First-principles data

Zr$_3$Nb$_3$Ga$_2$ (Pmm2, No. 25), using the Ta$_3$Nb$_3$Ga$_2$ cell parameters / WC / density of states within about 0.2 eV of the Fermi energy: 1.179 states/eV per atom
L12 trinickel silicide, biaxial ε$_∥$ = +1.2%, (111) plane / PBEsol (remark: doubtful) / density of states within about 0.2 eV of the Fermi energy: 0.457 states/eV per atom
SiSI$_2$ (C2/m, No. 12), +3% [010] uniaxial strain / rVV10 / density of states within about 0.2 eV of the Fermi energy: 0.497 states/eV per atom / energy relative to the unstrained structure: 4.665 meV per atom / tension-positive uniaxial stress: 1.412 GPa
Zr$_2$NbWC$_4$ (C2/m, No. 12), -2.4% [100] uniaxial strain / r²SCAN / density of states within about 0.2 eV of the Fermi energy: 0.341 states/eV per atom / energy relative to the unstrained structure: 10.02 meV per atom / tension-positive uniaxial stress: -11.00 GPa
B2 PdAl / LAK / density of states within about 0.2 eV of the Fermi energy: 0.308 states/eV per atom / average v$_F$: 10.84 10⁵ m/s
InNaO (P4/mmm, No. 123), biaxial ε$_∥$ = -1.2%, (001) plane / r²SCAN / density of states within about 0.2 eV of the Fermi energy: 0.190 states/eV per atom / average v$_F$: 6.331 10⁵ m/s
Al$_2$Se$_2$Te, two-dimensional crystal / revPBE / density of states within about 0.2 eV of the Fermi energy: 0.208 states/eV per atom
Pt$_2$Ge (P6$_3$/mmc, No. 194) / r²SCAN (remark: doubtful: the k-mesh, or the interpolation on it, may be too coarse) / density of states within about 0.2 eV of the Fermi energy: 0.475 states/eV per atom
Li2InSn (Fm-3m), at 8 GPa / AM05 / density of states within about 0.2 eV of the Fermi energy: 0.241 states/eV per atom
Zn$_5$Ga (P$\bar{6}$m2, No. 187) / PBEsol (remark: doubtful: the k-mesh, or the interpolation on it, may be too coarse) / density of states within about 0.2 eV of the Fermi energy: 0.272 states/eV per atom
WPb2 (P6222) / r²SCAN / density of states within about 0.2 eV of the Fermi energy: 0.583 states/eV per atom
Ta$_4$Mo$_2$RuCo (R$\bar{3}$m, No. 166), biaxial ε$_∥$ = -1%, (0001) plane / PBE / density of states within about 0.2 eV of the Fermi energy: 0.466 states/eV per atom / near-E$_F$ spin polarization: 45.25 % / maximum site-projected spin moment: 1.075 Bohr magnetons
ordered ReSSe$_{0.5}$Te$_{0.5}$ (P3m1, No. 156) / rev-vdW-DF2 / density of states within about 0.2 eV of the Fermi energy: 0.804 states/eV per atom
HfRuN2 (P4/mmm) / PBEsol / density of states within about 0.2 eV of the Fermi energy: 0.708 states/eV per atom / average v$_F$: 3.275 10⁵ m/s / near-E$_F$ spin polarization: -26.01 % / Hill-averaged shear modulus G$_H$: 86.64 GPa / isotropic Young's modulus in the Voigt–Reuss–Hill (VRH) scheme: 237.5 GPa / elastic constant C$_{11}$: 438.9 GPa
rubidium graphite (P6/mmm, No. 191), [0001] axis strained by +2%, remaining dimensions unchanged / LDA / density of states within about 0.2 eV of the Fermi energy: 0.237 states/eV per atom / energy relative to the unstrained structure: 0.577 meV per atom / tension-positive uniaxial stress: 0.913 GPa
Cr$_3$C$_2$N (P$\bar{6}$2m, No. 189), biaxial ε$_∥$ = +0.8%, (0001) plane / PBE (remark: doubtful) / density of states within about 0.2 eV of the Fermi energy: 0.405 states/eV per atom / energy relative to the unstrained structure: 2.077 meV per atom / half-trace of the in-plane stress tensor (compression negative): 5.665 GPa